DFT results

wurtzite GaN [P6<sub>3</sub>mc, no. 186] ((11-20) in-plane biaxial strain of +3%, no out-of-plane cell relaxation) was studied in PET-MAD-S 1.6 (machine-learned potential), where its lowest optical phonon frequency at Γ (imaginary shown as negative) equals 140.7 cm^-1.